Computed values

r2SCAN ΔSCF gives a C–vacancy defect pair (CS–VS) in molybdenite (molybdenum disulfide) [P6₃/mmc] (2H polytype, at the measured lattice, charge 0, atom: S with 3 Mo at 2.38 to 2.42 Å, 3.3 Å from the defect) (remark: such values missed their lab check, which had only other elements) an E_B(S 2p) − E_B(S 2p, perfect crystal) of 0.03 eV, an initial-state term of ΔE_B(S 2p) (defective minus perfect crystal) of 0.05 eV and a final-state term of the S 2p CLS (referenced to the defect-free bulk) of -0.02 eV.